First-principles data

crystal & space group & case & theory & remark & C_Q(²⁵Mg) [MHz] & atomic spin population (Voronoi partitioning) [electrons] \\
\hline
MgO & Fm-3m & N on O's site next to Na on Mg's site, charge +1, spin 1/2, about Cs symmetry, nucleus: Mg with 6 O at 2.04 to 2.26 Å, 3.01 Å from the atom with the most spin, mean of 2 alike & DD-PBE0 on HSE06 geometries & this charge is never the stable one & 5.53 & 0.004 \\